Compound	Space group	Method	Mean interband ε2 from 800 to 2500 nm
tetragonal HfIrAu	I4mm	r2SCAN	32
Ru3Ir	Pmmn	r2SCAN	39
hexagonal Zr₆NiSb₂	P-62m	r2SCAN	33
hexagonal Sr₄Zn₂AlSi₅	P-6m2	r2SCAN	11
YAuSi3	P2/m	r2SCAN	29
trigonal HfNb₃Al₂C₂	P3m1	r2SCAN	28
tetragonal Pt₉Si₂Sb	P4/mmm	r2SCAN	18
tetragonal Sr₂AgGa₃Ge₄	P-4m2	r2SCAN	23
ScTa4Ru5	P4/mmm	r2SCAN	34
tetragonal CaNi₂P₄	I4/mmm	r2SCAN	18
CaMo6Te8	R-3	r2SCAN+rVV10	8.2
tetragonal SrNiZn₂Ga	P4/mmm	r2SCAN	11
Sc2MgAu4Al	R-3m	r2SCAN	41
tetragonal WCrAl₂	P4mm	r2SCAN	7.1
orthorhombic Zr₂AsPS₂	Imm2	r2SCAN	8.1
monoclinic Sc₄SiAsSe₂	P2/m	r2SCAN	5.1
rhombohedral YAu₂Sb	R3m	r2SCAN	26
rhombohedral Sr₃Pd₇Au₂	R-3m	r2SCAN	30
HfPtAu	P4/mmm	r2SCAN	9.1
orthorhombic K	Cmcm	r2SCAN	0.01
tetragonal Ti₄InGa₅	P4/m	r2SCAN	32
monoclinic Ta₄NbSn	C2/m	r2SCAN	43
orthorhombic Ti₂VRh₅	Pbam	r2SCAN	45
orthorhombic YNiGa₃	Pnma	r2SCAN	36